Within r2SCAN+rVV10, iodoethane adsorbed on methyl-terminated amorphous SiO2 with residual OH (2.8 Si-CH3 and 1.4 OH per nm²), a model of SiOCH (supercell area of 1.45 nm²) (remark: one patch of a glass that a learned potential made; the slab may have a lower form) is found to have a closest I···H contact, I of the molecule to H of the surface of 2.67 Å and a net Bader charge on the adsorbed molecule of 0.04 e.